Q: What does LAK on r²SCAN geometries give for an O atom (bonded to 2 Ga and 1 Zn; 3.58 Å from the defect) at interstitial H (charge -1; as H on metal; nearest metals In at 1.7 Å, Ga at 1.9 Å, Ga at 2.9 Å, In at 3.4 Å and In at 3.5 Å) in InGaZnO4 (amorphous) (remark: such values missed their lab check; a learned potential made the glass; usually not the lowest form at this charge)?
A: The ¹⁷O quadrupolar coupling constant C_Q is 5.38 MHz.